compound  symmetry  system  method  remark  result
PtPd9Sn2  P4/mmm  In substituting for Sn, 1 in 4  r2SCAN meta-GGA  -  near-Fermi-level density of states (DOS, window half-width ≈ 0.4 eV) 0.876 states/eV per atom
tetragonal Co2AuTe4  #141  Ni replacing Co, site fraction 1/8  HSE06 hybrid DFT  -  near-Fermi-level density of states (DOS, window half-width ≈ 0.4 eV) 0.229 states/eV per atom
tetragonal Cu9Zn2Ge  #123  neutral antisite Zn on the Ge sublattice, 48-atom supercell  MS-B86bl  -  near-Fermi-level density of states (DOS, window half-width ≈ 0.4 eV) 0.301 states/eV per atom
beta-MoGe2  #139  Pb replacing Mo, 20% Pb doping  HSE06 hybrid DFT  -  near-Fermi-level density of states (DOS, window half-width ≈ 0.4 eV) 0.345 states/eV per atom
cubic Ti5Rh3  #229  Co replacing Rh, site fraction 1/12  DFT (PBEsol)  -  near-Fermi-level density of states (DOS, window half-width ≈ 0.4 eV) 1.071 states/eV per atom
hexagonal Mg14NiSn  #187  neutral B interstitial, 32-atom supercell  r2SCAN meta-GGA  -  near-Fermi-level density of states (DOS, window half-width ≈ 0.4 eV) 0.363 states/eV per atom
triclinic CaAu10Cu2  #2  neutral antisite Cu on the Au sublattice (10-fold site), 26-atom supercell  r2SCAN+D4  -  near-Fermi-level density of states (DOS, window half-width ≈ 0.4 eV) 0.264 states/eV per atom
TlSe-type In0.5Ga0.5Se  -  -  WC  -  near-Fermi-level density of states (DOS, window half-width ≈ 0.4 eV) 0.146 states/eV per atom
tetragonal Ca2ScPt7P3  #119  neutral antisite Pt on the P sublattice (4-fold site), 26-atom supercell  r2SCAN meta-GGA  -  near-Fermi-level density of states (DOS, window half-width ≈ 0.4 eV) 0.375 states/eV per atom
MgNi4Al8  C2/m  -  HSE06 hybrid DFT  -  near-Fermi-level density of states (DOS, window half-width ≈ 0.4 eV) 0.254 states/eV per atom
hexagonal Sc3GeN2  #194  neutral interstitial N, 36-atom supercell  DFT-LDA  -  near-Fermi-level density of states (DOS, window half-width ≈ 0.4 eV) 0.215 states/eV per atom
rhombohedral TiTa2Nb3C3  #146  Zr replacing Ti, site fraction 1/4  OFR2  -  near-Fermi-level density of states (DOS, window half-width ≈ 0.4 eV) 0.546 states/eV per atom
tetragonal YPd4Ga8  #139  -  MVS  -  near-Fermi-level density of states (DOS, window half-width ≈ 0.4 eV) 0.289 states/eV per atom
monoclinic In4AlN2As3  #8  Cd replacing In (next to 4 As), site fraction 1/12  r2SCAN+SOC  -  near-Fermi-level density of states (DOS, window half-width ≈ 0.4 eV) 0.129 states/eV per atom
β-WB  -  C replacing B, site fraction 1/14  HSE06 hybrid DFT  -  near-Fermi-level density of states (DOS, window half-width ≈ 0.4 eV) 0.311 states/eV per atom
monoclinic PdAu3In  #15  Hg replacing In, site fraction 1/6  DFT (PBEsol)  -  near-Fermi-level density of states (DOS, window half-width ≈ 0.4 eV) 0.302 states/eV per atom
trigonal ScRu3Sn2  #164  neutral Ru vacancy (next to 6 Ru, 1 Sc and 7 Sn), 36-atom supercell  r2SCAN-L  doubtful  near-Fermi-level density of states (DOS, window half-width ≈ 0.4 eV) 0.401 states/eV per atom
tetragonal Sc2HfPt9  #123  neutral Sc vacancy, 24-atom supercell  SCAN  -  near-Fermi-level density of states (DOS, window half-width ≈ 0.4 eV) 0.616 states/eV per atom
rock-salt TiC  Fm-3m  Ge substituting for Ti, 1 in 16  r2SCAN+SOC  -  near-Fermi-level density of states (DOS, window half-width ≈ 0.4 eV) 0.149 states/eV per atom
orthorhombic MoVSe4  #51  neutral antisite Se on the vanadium sublattice, 24-atom supercell  r2SCAN+rVV10  -  near-Fermi-level density of states (DOS, window half-width ≈ 0.4 eV) 0.393 states/eV per atom; near-E_F spin polarization -5.58 %; largest local spin magnetic moment μ_spin 0.990 μ_B
TiMo3S2Se6  P3m1  Bi substituting for Mo (site 2 of 3), 1 in 12  r2SCAN+rVV10  -  near-Fermi-level density of states (DOS, window half-width ≈ 0.4 eV) 0.264 states/eV per atom
rhombohedral Ta8CuN9  #160  long dopant–dopant distance  HISS  -  near-Fermi-level density of states (DOS, window half-width ≈ 0.4 eV) 0.190 states/eV per atom
trigonal Y3SeS2  #164  neutral interstitial S, 24-atom supercell  HSE06 hybrid DFT  -  near-Fermi-level density of states (DOS, window half-width ≈ 0.4 eV) 0.363 states/eV per atom
spinel Mg2VO4  -  -  r2SCAN+SOC  -  near-Fermi-level density of states (DOS, window half-width ≈ 0.4 eV) 0.365 states/eV per atom; largest local spin magnetic moment μ_spin 1.012 μ_B; largest absolute orbital contribution to an atom's magnetic moment 0.018 μ_B
monoclinic LaY2Al9  #12  neutral Al vacancy (site 3 of 3), 36-atom supercell  optB88-vdW  -  near-Fermi-level density of states (DOS, window half-width ≈ 0.4 eV) 0.510 states/eV per atom
tetragonal Pd4Ni5  #139  -  HISS  -  near-Fermi-level density of states (DOS, window half-width ≈ 0.4 eV) 0.240 states/eV per atom; near-E_F spin polarization -17.67 %; largest local spin magnetic moment μ_spin 0.995 μ_B
cubic Ti2RuRh  #225  neutral Ti vacancy, 32-atom supercell  HSE06 hybrid DFT  doubtful  near-Fermi-level density of states (DOS, window half-width ≈ 0.4 eV) 0.583 states/eV per atom
monoclinic Ba2AgB2O6  #12  Si replacing B, site fraction 1/6  DFT (PBEsol)  doubtful: the average over energy may be far from the value at the Fermi level itself, and can even change the other way  near-Fermi-level density of states (DOS, window half-width ≈ 0.4 eV) 0.118 states/eV per atom
Ti4N  Pm-3m  neutral N vacancy, 35-atom cell  HSE06 hybrid DFT  -  near-Fermi-level density of states (DOS, window half-width ≈ 0.4 eV) 0.707 states/eV per atom
cubic CaLaInSn  #216  -  DFT (PBEsol)  -  near-Fermi-level density of states (DOS, window half-width ≈ 0.4 eV) 0.672 states/eV per atom
Ti2Hf3C3N2  R3m  neutral C vacancy (site 3 of 3), 40-atom cell  r2SCAN meta-GGA  -  near-Fermi-level density of states (DOS, window half-width ≈ 0.4 eV) 0.271 states/eV per atom
orthorhombic LuB2C  #55  -  optB88-vdW  -  near-Fermi-level density of states (DOS, window half-width ≈ 0.4 eV) 0.185 states/eV per atom